Simulation summary

Q: What does PBEsol on rescaled r²SCAN geometries give for cleavage fracture on a (0001) plane decorated with Nb_Ru substitutional defects in hexagonal Ru in P6_3/mmc (1 Nb per 4 primitive in-plane unit cells (planar density 3.95 × 10¹⁴ cm⁻²), electrically neutral cell, fracture plane between layers initially 2.13 Å apart) (remark: not checked against measurements)?
A: The change in the rigid work of separation per Nb atom (from the pure crystal's) is -0.20 eV, the peak traction (in rigid separation, estimated at r2SCAN's peak opening) is 40.5 GPa and the relative change in the peak traction (from the pure crystal's, estimated at r2SCAN's peak opening) is -3.7 %.

Q: What does r2SCAN give for an O atom (bonded to 2 In and 1 Ga at 1.79 to 2.17 Å) in amorphous In-Ga oxide (In:Ga = 2:1) (defect-free, quenched sample 5) (remark: such values missed their lab check; a learned potential made the glass)?
A: The quadrupole coupling C_Q of ¹⁷O is 5.00 MHz and the field-gradient asymmetry η is 0.53.

Q: What does r2SCAN give for an O atom (neighbours Zn at 1.91 Å (which has 3 O), In at 2.09 Å (5 O), In at 2.10 Å (6 O); 3.07 Å from the defect) at an O vacancy with one H 3.0 Å away (charge -1; as H on metal; the missing O was bonded to 2 Ga and 1 Zn; the metals nearest to the vacant site are Zn at 1.8 Å, In at 2.0 Å, In at 2.5 Å, Ga at 3.3 Å and Ga at 3.5 Å) in amorphous In-Ga-Zn oxide (In:Ga:Zn = 2:3:1) (remark: not checked against measurements; a learned potential made the glass; metals trap two of the electrons, and in HSE06 such forms are almost never as stable as charge +1; includes a lasting rearrangement of the glass; without the cell's charged background, about 0.2 eV higher per unit of positive charge; with the core hole its sign may differ)?
A: The initial-state O 1s binding-energy shift (relative to its element's mean in the defect-free film) is -0.79 eV and the initial-state O 1s binding-energy shift (relative to the same atom without the defect) is -0.51 eV.

Q: What does harmonic transition-state theory on rev-vdW-DF2 give for the reaction Co(acac)2* → Co(acac)* + acac* on Si-terminated CoSi2(111) precovered with 2.7 acac per nm² (1.49 nm² cell, acac: acetylacetonate) (remark: this method missed its lab check on clean surfaces' barriers; an adsorbed state may be short-lived; the barrier may be far too high, as the path may not begin at the reactant's lowest pose; the layer rearranges into a higher form than its reference, and a lower one may exist; the search may have missed a lower arrangement of the layer; may be too fast, as any rise to the separated fragments isn't counted)?
A: The log10 of the forward rate constant in s⁻¹ (200 °C) is -6.5, the log10 of the forward rate constant in s⁻¹ (300 °C) is -3.6 and the log10 of the forward rate constant in s⁻¹ (400 °C) is -1.5.